compound	symmetry	theory	result
Sr2Mg2Cu3Zn12	R-3m, #166	DFT (r2SCAN)	net magnetic moment 0.00 μB/atom
NaAu(331)	Fm-3m, #225	DFT (r2SCAN)	surface energy 0.05 J/m2